1. amorphous InGaZnO4 of low density (5.53 g/cm³), O atom (bonded to 1 In, 1 Ga and 1 Zn at 1.82 to 2.10 Å), defect-free, quenched sample 2: DFT (r2SCAN) (remark: such values missed their lab check; a learned potential made the glass; the sign means little, as η is near 1) C_Q (e²qQ/h) of ¹⁷O 4.94 MHz, ηQ 0.93